hydroxylated monoclinic HfO$_{2}$($\bar{1}$11) with terminal and bridging OH densities of 2.3 and 2.3 nm⁻² respectively, band of the S-C stretch of CH2 bonded to C and S (mixed with the rock of CH3 bonded to C; skeletal bend at Hf bonded to six O and S; one mode per cell) at the reacting site after the step OH* + EtSH → SEt* + H2O, slab model with a cell area of 1.3 nm²; r²SCAN+rVV10 (remark: the product may have lower forms); average length of the bonds undergoing the stretching vibration 1.828 angstrom; bond-parallel Cartesian force constant k$_{∥}$ between the two bonded atoms 11.3 eV/Å²; contrib. of named motion to band 58 %
NH$_{2}$/NH-terminated β-Si$_{3}$N$_{4}$(0001) (6.0 NH$_{2}$ nm⁻², 6.0 NH nm⁻²), band of the antisymmetric N-H stretch of weakly hydrogen-bonded NH2 bonded to Si (one mode per cell) at the reacting site after the step N-H* + SiH3(NiPr2) → N-SiH3* + HNiPr2, slab model with a cell area of 1.5 nm²; rev-vdW-DF2 (remark: the product may have lower forms); average length of the bonds undergoing the stretching vibration 1.021 angstrom
a-SiO$_{2}$ (4.1 OH/nm²), band of the C-H stretch of CH3 bonded to C (one mode per cell) at the reacting site before the step O-H* + O-Hf(NEtMe)3* → (O)2Hf(NEtMe)2* + HNEtMe (earlier: Hf(NEtMe)4 binds at O-H and loses NEtMe as HNEtMe), slab model with a cell area of 1.5 nm²; rev-vdW-DF2 (remark: one small patch, and a learned potential made the glass); average length of the bonds undergoing the stretching vibration 1.102 angstrom
otherwise uncovered (001) face of silicon in its 2×1 reconstruction, band of the Ge-H stretch of GeH bonded to Ge and two Si (2 modes per cell) at the reacting site before the step H* + H* → H2(g) (at the two atoms of one dimer (Ge-H and Ge-H)), slab model with a cell area of 2.4 nm²; rev-vdW-DF2; average length of the bonds undergoing the stretching vibration 1.553 angstrom
GaN(10-10), with one OH on each top Ga and one H on each top N, band of the antisymmetric Ga-N stretch of NH bonded to three Ga (mixed with the skeletal bend at NH bonded to three Ga; skeletal bend at Ga bonded to three N and O; 11 modes per cell), 1.0 nm² cell; rev-vdW-DF2; average length of the bonds undergoing the stretching vibration 1.951 angstrom
adsorbate-free Ru(0001), band of the symmetric Ru-F stretch of F bonded to three Ru (one mode per cell) at the reacting site after the step MoF6 → MoF5* + F*, slab model with a cell area of 1.0 nm²; PBEsol (remark: the product may have lower forms); average length of the bonds undergoing the stretching vibration 2.234 angstrom
Ge(100)-(2×1), with one H on each dimer atom, band of the antisymmetric Hf-Cl stretch of Cl bonded to Hf (2 modes per cell) at the reacting site after the step Ge-H* + HfCl4 → Ge-HfCl3* + HCl, 1.3 nm² cell; PBEsol (remark: the product may have lower forms); average length of the bonds undergoing the stretching vibration 2.298 angstrom
hydroxylated α-Al$_{2}$O$_{3}$(0001) surface with 15.3 bridging OH groups per nm², band of the antisymmetric Mo-F stretch of F bonded to Mo (the lower in wavenumber of 2 such; 2 modes per cell) at the reacting site after the step O-MoF5* + H2O → O-MoF4(OH)* + HF (earlier: MoF6 binds at O-H and loses F as HF), slab model with a cell area of 1.4 nm²; rev-vdW-DF2 (remark: the product may have lower forms); average length of the bonds undergoing the stretching vibration 1.906 angstrom
a-Ta$_{2}$O$_{5}$ (4.7 OH/nm²), band of the O-H stretch of OH bonded to two Ta (the higher in wavenumber of 2 such; one mode per cell), slab model with a cell area of 1.3 nm²; PBEsol (remark: one small patch, and a learned potential made the glass); average length of the bonds undergoing the stretching vibration 0.971 angstrom
otherwise hydrogen-covered (0001) face of 4H-SiC, band of the Si-H stretch of SiH bonded to three C (one mode per cell) at the reacting site before the step Cl* + H* → HCl(g) (at two neighbouring top atoms (Si-Cl and Si-H)), slab model with a cell area of 1.0 nm²; r²SCAN+rVV10; average length of the bonds undergoing the stretching vibration 1.487 angstrom; bond-parallel Cartesian force constant k$_{∥}$ between the two bonded atoms 16.0 eV/Å²
diamond C(111):H surface (one H per top-layer C), band of the symmetric Hf-Cl stretch of Cl bonded to Hf (one mode per cell) at the reacting site after the step C-H* + HfCl4 → C-HfCl3* + HCl, slab model with a cell area of 0.9 nm²; PBEsol (remark: the product may have lower forms); average length of the bonds undergoing the stretching vibration 2.316 angstrom
AlN(10-10), with one NH2 on each top Al and one H on each top N, band of the antisymmetric N-H stretch of weakly hydrogen-bonded NH2 bonded to Al (4 modes per cell) at the reacting site after the step N-H* + MoO2Cl2 → N-MoO2Cl* + HCl, 0.9 nm² cell; PBEsol (remark: the product may have lower forms); average length of the bonds undergoing the stretching vibration 1.026 angstrom